DFT results

LDA run on trigonal GeSi2 [P3m1, no. 156], Al(Si) (next to 4 Si), 1 of 16 replaced finished: calculated widest gap in the density of states around EF = 0.337 eV, calculated HOMO-LUMO gap = 0.000 eV